Computed values

| Formula | System | Theory | Remark | Transition-state energy (relative to the separated reactants) [eV] | Activation barrier (from the adsorbed state) [eV] | Shift of the transition-state energy by the inhibitor (inhibited less uninhibited surface, each at its best site) [eV] |
|---|---|---|---|---|---|---|
| clean W(110) | reaction Ta(NMe2)5 → Ta(NMe2)4* + NMe2* (Ta(NMe2)5 = pentakis(dimethylamido)tantalum) at a full inhibitor layer of aniline (bound by aniline → C6H6N* + ½ H2; 2.0 per nm²), less one molecule per cell,, slab cell with a surface area of 1.48 nm² | r2SCAN+rVV10 | not checked against measurements; a lower path may exist | -0.36 | 0.90 | 2.18 |